Calculated properties

At the GGA-PBE level, a PbCoMn(11-20) slab (P6_3/mmc) (4.5 Å film) shows a density of states N(E) averaged over approximately E_F ± 0.2 eV of 0.955 states/eV per atom, a spin polarization around the Fermi energy of -29.12 % and a maximum local spin moment of 3.333 Bohr magnetons.

At the GGA-PBE level, Al3Co (P4/mmm) shows a density of states N(E) averaged over approximately E_F ± 0.2 eV of 0.452 states/eV per atom.

According to GGA-PBEsol, the (100) surface of NbGa3 (I4/mmm) (3.8 Å film) has a density of states N(E) averaged over approximately E_F ± 0.2 eV of 0.904 states/eV per atom.

At the GGA-PBE level, a VTa2C3(001) slab (Immm) (18.6 Å film) shows a density of states N(E) averaged over approximately E_F ± 0.2 eV of 0.534 states/eV per atom.